{"formula": "3C-aluminum nitride", "case": "point defect Hᵢ×, Al-rich environment, 54 atoms per supercell", "xc": "DFT-PBEsol", "ΔE_f [eV]": 2.74}
{"formula": "ScInSi₂O₇", "sg": "C2, #5", "case": "point defect V_Si×, 33-atom host supercell, chemical potentials taken from the elemental phases", "xc": "DFT-PBEsol", "ΔE_f [eV]": 15.44}
{"formula": "ZrTiO4", "sg": "I41/a", "case": "neutral Zr vacancy, 24-atom cell, from the pure elements", "xc": "MACE-MPA-0+D3(BJ) (machine-learned potential)", "ΔE_f [eV]": 15.70}
{"formula": "TiTa₂Ge₂Si₄", "sg": "C2, #5", "case": "point defect Ti_Si× (next to 5 Si, 2 Ta and 3 Ti), 27-atom host supercell, chemical potentials taken from the elemental phases", "xc": "DFT-PBE", "ΔE_f [eV]": 1.02}
{"formula": "rock-salt lithium bromide", "sg": "Fm-3m, #225", "case": "point defect V_Li×, Br-rich environment, 54 atoms per supercell", "xc": "r²SCAN+D3(BJ)", "remark": "doubtful: it includes the strain energy of another functional's geometry", "ΔE_f [eV]": 0.79}
{"formula": "Ge₃N₄ (germanium nitride)", "sg": "I-43d, #220", "case": "point defect Fᵢ×, Ge-rich environment, 28 atoms per supercell", "xc": "DFT-PBEsol", "ΔE_f [eV]": 1.06}
{"formula": "CrFeB₄", "sg": "P-6m2, #187", "case": "point defect Cr_Fe×, 24-atom host supercell, chemical potentials taken from the elemental phases", "xc": "DFT (LDA)", "remark": "doubtful: it includes the strain energy of another functional's geometry", "ΔE_f [eV]": -0.06}
{"formula": "TaSn2S5Se", "case": "neutral Sn vacancy in a sheet, 36-atom cell, from the pure elements", "xc": "DFT-PBEsol", "ΔE_f [eV]": 3.19}
{"formula": "ZrPtGe₂", "sg": "Pmn2₁, #31", "case": "point defect Pt_Ge× (9-fold site), 32-atom host supercell, chemical potentials taken from the elemental phases", "xc": "DFT-r2SCAN", "remark": "doubtful: it includes the strain energy of another functional's geometry", "ΔE_f [eV]": -0.34}
{"formula": "GeSi2N4", "sg": "P21/m", "case": "neutral N vacancy (site 3 of 4), 28-atom cell, from the pure elements", "xc": "DFT-PBEsol", "remark": "doubtful", "ΔE_f [eV]": 5.15}
{"formula": "Al₃PAs₂", "sg": "Imm2, #44", "case": "point defect As_P×, 30-atom host supercell, chemical potentials taken from the elemental phases", "xc": "DFT-PBE", "ΔE_f [eV]": 0.29}
{"formula": "WCrO4", "sg": "P-421m", "case": "neutral Li interstitial, 24-atom cell, from the pure elements", "xc": "DFT-r2SCAN", "remark": "doubtful: it includes the strain energy of another functional's geometry", "ΔE_f [eV]": -0.94}
{"formula": "MgPbZr₂S₆", "sg": "Pm, #6", "case": "point defect V_Zr×, 30-atom host supercell, chemical potentials taken from the elemental phases", "xc": "DFT-PBEsol", "ΔE_f [eV]": 4.54}
{"formula": "Ba2TiO4", "sg": "I4/mmm", "case": "neutral H interstitial, 35-atom cell, from the pure elements", "xc": "revPBE", "remark": "doubtful: it includes the strain energy of another functional's geometry", "ΔE_f [eV]": 2.40}
{"formula": "4H-germanium", "sg": "P6₃/mmc, #194", "case": "point defect V_Ge× (site 1 of 2), 32-atom host supercell, chemical potentials taken from the elemental phases", "xc": "DFT-r2SCAN", "ΔE_f [eV]": 2.52}
{"formula": "NaS₂ (sodium tetrasulfide)", "sg": "I-42d, #122", "case": "point defect V_Na× (6-fold site), Na-rich environment, 24 atoms per supercell", "xc": "DFT-PBE", "ΔE_f [eV]": 2.65}
{"formula": "Li2S", "sg": "Immm", "case": "neutral Li vacancy, under +3.6% of biaxial strain in the (110) plane, 24-atom cell, Li-rich", "xc": "DFT-PBEsol", "remark": "doubtful: it includes the strain energy of another functional's geometry", "ΔE_f [eV]": 3.43}
{"formula": "ScYO₃", "sg": "C2/m, #12", "case": "point defect Y_Sc×, 30-atom host supercell, chemical potentials taken from the elemental phases", "xc": "DFT-PBEsol", "ΔE_f [eV]": 0.08}
{"formula": "beta-NaFeO2-type lithium indium diselenide", "case": "point defect Li_In×, 32-atom host supercell, chemical potentials taken from the elemental phases", "xc": "DFT-r2SCAN", "remark": "doubtful: it includes the strain energy of another functional's geometry", "ΔE_f [eV]": 2.37}
{"formula": "Al3GaN4", "sg": "Pm-3m", "case": "neutral N interstitial, 32-atom cell, from the pure elements", "xc": "DFT-PBE", "remark": "doubtful: it includes the strain energy of another functional's geometry", "ΔE_f [eV]": 5.47}
{"formula": "W₃MoS₈", "sg": "Pmm2, #25", "case": "point defect S_W× (site 2 of 3), 24-atom host supercell, chemical potentials taken from the elemental phases", "xc": "optB88-vdW", "remark": "doubtful: it includes the strain energy of another functional's geometry", "ΔE_f [eV]": 5.98}
{"formula": "W₂Mo₂SSe₇", "sg": "P3m1, #156", "case": "point defect Se_W× (next to 6 Se), 36-atom host supercell, chemical potentials taken from the elemental phases", "xc": "PET-OMat-S+D3(BJ) (machine-learned potential)", "ΔE_f [eV]": 4.33}
{"formula": "Mg3Sb2", "sg": "P-3m1", "case": "neutral Mg vacancy (6-fold site), 30-atom cell, Sb-rich", "xc": "DFT-PBE", "ΔE_f [eV]": 1.14}
{"formula": "Cd₂SeTe", "sg": "P1, #1", "case": "point defect V_Te× (site 1 of 3), 24-atom host supercell, chemical potentials taken from the elemental phases", "xc": "DFT-PBEsol", "ΔE_f [eV]": 2.38}
{"formula": "Hf8C5", "sg": "R-3m", "case": "neutral H interstitial, 26-atom cell, C-rich", "xc": "r²SCAN+rVV10", "remark": "doubtful: it includes the strain energy of another functional's geometry", "ΔE_f [eV]": -0.83}
{"formula": "Hf3ZrO8", "sg": "Pmm2", "case": "neutral O vacancy (site 1 of 6), 24-atom cell, from the pure elements", "xc": "MACE-MPA-0 (machine-learned potential)", "ΔE_f [eV]": 5.89}
{"formula": "Zr₂Ag", "sg": "I4/mmm, #139", "case": "point defect V_Ag×, Ag-rich environment, 27 atoms per supercell", "xc": "DFT-PBE", "ΔE_f [eV]": 1.30}
{"formula": "alpha-Al2O3", "sg": "R-3c", "case": "neutral Al vacancy, 40-atom cell, Al-rich", "xc": "DFT-r2SCAN", "ΔE_f [eV]": 12.83}
{"formula": "D023 zirconium trialuminide", "sg": "I4/mmm, #139", "case": "point defect V_Zr×, Al-rich environment, 40 atoms per supercell", "xc": "DFT-r2SCAN", "ΔE_f [eV]": 0.80}
{"formula": "MgSiP₂O₈", "sg": "Amm2, #38", "case": "point defect Oᵢ×, 24-atom host supercell, chemical potentials taken from the elemental phases", "xc": "WC", "remark": "doubtful: it includes the strain energy of another functional's geometry", "ΔE_f [eV]": 2.97}
{"formula": "La₂AgCuSb₄", "sg": "P-4m2, #115", "case": "point defect Ag_Sb× (site 2 of 3), 32-atom host supercell, chemical potentials taken from the elemental phases", "xc": "PBE+D3", "remark": "doubtful: it includes the strain energy of another functional's geometry", "ΔE_f [eV]": 0.68}
{"formula": "GeSiO₄", "sg": "I-4, #82", "case": "point defect Ge_Si×, 30-atom host supercell, chemical potentials taken from the elemental phases", "xc": "MACE-MPA-0 (machine-learned potential)", "ΔE_f [eV]": 3.51}